## BeZnTe2 in Pmn21
rev-vdW-DF2 results
remark: doubtful: it includes the strain energy of another functional's geometry
energy relative to the P-4m2 phase: -5.41 meV/atom

## GaAlSb2 in I-42d
B3PW91 results
remark: doubtful: it includes the strain energy of another functional's geometry
energy relative to the P-4m2 phase: 2.30 meV/atom

## Al2CO in I-42d
WC results
remark: doubtful: it includes the strain energy of another functional's geometry
energy relative to the P-4m2 phase: 0.02 meV/atom

## chalcopyrite InGaP2
LDA (VWN) results
remark: doubtful: it includes the strain energy of another functional's geometry
energy relative to the P-4m2 phase: -16.76 meV/atom

## BeHgS2 in I-42d
TPSS results
remark: doubtful: it includes the strain energy of another functional's geometry
energy relative to the P-4m2 phase: -51.35 meV/atom

## MgCdS2 in P3m1
AM05 results
energy relative to the P-4m2 phase: -3.68 meV/atom

## MgHgS2 in R3m
DFT-LDA results
energy relative to the P-4m2 phase: 1.96 meV/atom

## HfZrO4 in Cmmm
GGA-PBEsol results
energy relative to the P-4m2 phase: 30.16 meV/atom

## chalcopyrite AgAlSe2
WC results
remark: doubtful: it includes the strain energy of another functional's geometry
energy relative to the P-4m2 phase: -33.06 meV/atom

## GaAlP2 in R3m
mBEEF results
energy relative to the P-4m2 phase: -5.96 meV/atom

## MgCdSe2 in R3m
AM05 results
remark: doubtful: it includes the strain energy of another functional's geometry
energy relative to the P-4m2 phase: -0.05 meV/atom

## CuPt-ordered GaAlAs2
PET-MAD-S 1.6 (machine-learned potential) results
energy relative to the P-4m2 phase: -1.66 meV/atom

## Cd2SSe in P3m1
HSE results
remark: doubtful: it includes the strain energy of another functional's geometry
energy relative to the P-4m2 phase: 0.66 meV/atom

## GaAlN2 in P3m1
PET-OMat-S (machine-learned potential) results
energy relative to the P-4m2 phase: -6.04 meV/atom